First-principles data

compound	symmetry	method	real part ε1 of the complex permittivity for 633 nm light	imaginary part of the dielectric function at 633 nm
Y2NiRuZn	#44	DFT-r2SCAN	3.2	18